Computed values

Within DD-PBE0 + transition-state theory with r²SCAN prefactors, a-SnO2 with interstitial H (model 4 (156 atoms/cell)) (remark: a learned potential made the glass; the activation energy is too high, to judge by measurements on In-Ga-Zn oxides) is found to have an activation energy of diffusion for the defect in the +1 charge state, 100–400 °C of 1.20 eV and a log10 of the diffusion pre-exponential factor D0 in cm²/s, charge state +1, 100 to 400 °C of -1.9. interstitial hydrogen in amorphous indium germanium oxide (In:Ge = 5:1) (model 6 (155 atoms/cell)) was studied in HISS + transition-state theory with r²SCAN prefactors (remark: a learned potential made the glass; the activation energy is too high, to judge by measurements on In-Ga-Zn oxides), where its activation energy of diffusion for the defect in the +1 charge state, 100–400 °C equals 1.26 eV and its log10 of the diffusion pre-exponential factor D0 in cm²/s, charge state +1, 100 to 400 °C equals -0.4.